First-principles data

Calculations on ordered Sn0.2Si0.3Ge0.5 (space group I-4m2, No. 119) (-1.2% biaxial strain in the (001) plane) with vdW-DF yield a volume of 26 Å³/atom. With r²SCAN, we obtain for CdSnO2 (space group P4/nmm, No. 129) (at 1.5 GPa) a density of states within about 0.2 eV of the Fermi level of 0.169 states/eV per atom. Calculations on Cd2SSe (space group P3m1) (-0.5% biaxial strain in the (0001) plane) with HSE06@PBE yield a theoretical smallest direct gap of 1.435 eV. With GGA-PBEsol, we obtain for ordered Hf0.5Zr0.5MoN2 (space group Pmm2, No. 25) (on the lattice of HfZrTi2N4) a mean distance to the nearest neighbour of 2.151 Å and a mean distance from the Mo site to its 6 nearest neighbours of 2.157 Å.